First-principles data

compound; symmetry; system; functional; remark; result
TiK₂F₆; P3̄m1, No. 164; [112̄0], [11̄00] shear strain component = +3%; PET-OMat-S (machine-learned potential); -; "E_strained − E_unstrained 0.788 meV atom⁻¹; τ 0.536 GPa"
In₂SeS; -; atomically thin sheet; PBEsol+D3(BJ); doubtful; electron affinity 4.42 eV